With r2SCAN, we obtain for Zn3BeS4 (space group Pmm2) a theoretical band gap of 3.23 eV. With PBE, we obtain for Ru1 Sc3 Te2 Y3 (space group #189) an atomic volume of 24.6 Å³/atom.